At the DFT (r2SCAN) level, orthorhombic CaEu4C3P2 (Pnma, #62) shows a calculated bandgap of 0.10 eV.

At the hybrid DFT (HSE06) level, trigonal WO3 (P31m, #157) shows a calculated bandgap of 3.85 eV. As measured, WO3 (monoclinic, P21/c) has a band gap of 2.8 eV.

At the hybrid DFT (HSE06) level, monoclinic La3YS6 (C2/m, #12) shows a calculated bandgap of 2.71 eV.

At the r2SCAN0 level, rhombohedral Pd8BrF15 (R3, #146) shows a calculated bandgap of 3.79 eV.